First-principles data

Compound; Case; Theory; Remark; Result
reactant complex of the gas-phase protolysis Rh(C2H4)2(acac) + HCOOH → Rh(C2H4)2(HCOO) + Hacac; "singlet; Hacac: acetylacetone (enol), acac: acetylacetonate"; ωB97M-V//ωB97X-D3(BJ); not checked against measurements; enthalpy relative to the separated reactants at 298 K -36.1 kJ mol⁻¹
bare Ru(0001); "reaction Hf(OtBu)4 → Hf(OtBu)3* + OtBu* (Hf(OtBu)4 = tetrakis(tert-butoxo)hafnium) at a full inhibitor layer of butanethiol (bound by BuSH → C4H9S* + ½ H2; 5.7 per nm²), less one molecule per cell,, 1.57 nm² cell, gas at 10 Pa"; transition-state theory on r2SCAN+rVV10; "not checked against measurements; from a constrained structure, not a true saddle; the final products' energy is unknown; the inhibitors move aside, over an unknown barrier; with estimated vibrations"; "lg(r_net / s⁻¹) per site, competing pathways excluded, T = 150 °C -76.2; lg(r_net / s⁻¹) per site, competing pathways excluded, T = 250 °C -62.7; lg(r_net / s⁻¹) per site, competing pathways excluded, T = 350 °C -53.4"